Computed values

With RPBE at r2SCAN's lattice, we obtain for a Na–Al defect pair (Na(i)–Al(Si)) in α-quartz silicon(IV) oxide (charge 0, C1 symmetry) a mean distance from Al to 4 O neighbours (for the defect's Al) of 1.751 Å.
With RPBE at r2SCAN's lattice, we obtain for Al on La's site in hexagonal La2O3 (space group P-3m1) (charge 0, C3 but nearly C3v symmetry) a mean distance from Al to 4 O neighbours (for the defect's Al) of 1.813 Å.